Simulation summary

When vanadium (V, which isn't a vacancy) on Mg's site in Mg3CdTe4 [P-43m] (an ordered alloy) is calculated with DD-RSH-CAM, the d_min(V–Te), q = +1 is 2.69 Å, the displacement of V from the lattice site in charge state +1 is 0.01 Å, the d_min(V–Te), q = 0 is 2.81 Å and the displacement of V from the lattice site in charge state 0 is 0.16 Å.